First-principles data

DFT-LDA gives a 2D sheet of monoclinic MoSSe (Cm) (number of layers: 2) (remark: doubtful) an ionization potential of 5.48 eV.
GGA-PBE gives the (11-20) surface of InGaAlP3 (P3m1) (4.0 Å film) an ionization potential of 5.60 eV.
GGA-PBEsol gives a (100)-oriented film of tin dioxide (SnO₂) (approximately 7 Å thick) an ionization potential of 7.84 eV.
DFT-LDA predicts that a CuPt-ordered GaP₀.₅As₀.₅(112̄0) slab (R3m) (d_slab = 6.0 Å) has an ionization potential of 5.36 eV.
GGA-PBE predicts that the (11-20) surface of Al2PAs (P3m1) (6.0 Å film) has an ionization potential of 5.56 eV.
r²SCAN+rVV10 predicts that the (110) surface of AlN (F-43m) (6.2 Å film) has an ionization potential of 5.95 eV. Experimentally, AlN (P63mc) has an ionisation energy of 9.5 eV (air-exposed epitaxial film, unchanged after sputter and anneal, synchrotron ARUPS).
GGA-PBE predicts that a diamond-cubic germanium(110) slab (10.1 Å thick hydrogen-passivated film) has an ionization potential of 4.43 eV.
GGA-PBE gives a CuPt-ordered InAs₀.₅Sb₀.₅(112̄0) slab (d_slab = 4.5 Å) an ionization potential of 4.82 eV.